* trigonal Co1 Fe2 Ir6 [P3̄1m]: PBEsol+SOC density of states within about 0.2 eV of the Fermi energy 1.041 states/eV per atom, maximum local spin moment 2.426 Bohr magnetons, maximum magnitude of the site-projected orbital moment 0.093 Bohr magnetons
* orthorhombic Nb3 Ni1 Pd2 Ti6 [Cmmm], +3.38% [100]/[001] shear strain: GGA-PBEsol (remark: without LO-TO splitting) highest-frequency Γ mode without LO–TO splitting 272 cm-1
* trigonal Bi4 Ge1 Te7 [P3̄m1], +4.5% [11̄00]/[0001] shear strain: optB88-vdW energy difference ΔE with respect to the unstrained lattice 6.024 meV/atom, shear stress σs 1.243 GPa
* orthorhombic In2 Mn3 Ti6 Tl1 [Cmmm]: rSCAN (remark: doubtful: it includes the strain energy of another functional's geometry) enthalpy of formation -0.1 eV atom⁻¹
* triclinic Au6 Cu2 Zn1 [P1̄]: r²SCAN (remark: doubtful: the cell and its end members may not have kept one structure) energy of mixing ΔE_mix (reference states: Au₂Cu and Au₂Zn, both in space group C2/m) -8.518 meV/atom
* Sn2PbSiO8 [Cmmm]: DFT-LDA CBM effective mass 0.19 m₀
* orthorhombic Cd2 Mg2 S3 Te1 [Cmmm]: GGA-PBEsol atomic volume 21 Å³/atom
* cubic ordered Li₃Sb₀.₂₅As₀.₇₅ [Pm3̄m]: DFT-LDA CBM effective mass 0.35 m₀
* Cd2Be2S3Se [R3m], -1.5% uniaxial strain along [1-100]: HSE calculated direct band gap 2.566 eV
* orthorhombic C2 Ta1 Ti1 [Pmmn]: AM05 density of states within about 0.2 eV of the Fermi energy 0.292 states/eV per atom
* orthorhombic Ga1 Pd4 [Cmmm]: PET-OMat-S (machine-learned potential) atomic volume 16 Å³/atom
* monoclinic S2 Sn1 Zn1 [C2/m]: HSEsol (remark: doubtful: the gap is so narrow that the bands may be inverted) direction-averaged hole mass mh (harmonic mean) 0.311 m₀